At the PBEsol level, InNaO<sub>2</sub> (R-3m, no. 166) ([0001] axis strained uniaxially by +0.5%) shows an average transverse strain of -0.074 %.